Computed values

Formula & Symmetry & Case & Method & Remark & Hole mass (harmonic mean over directions) [m_e] \\
\hline
ordered PbW0.5Mo0.5O4 & I-4, no. 82 & -1.5% biaxial strain parallel to (100) & optB88-vdW & doubtful & 1.504 \\
ScInO3 & Cc, no. 9 & lattice fixed to that of ScBiO3 & r2SCAN+rVV10 & doubtful & 1.740 \\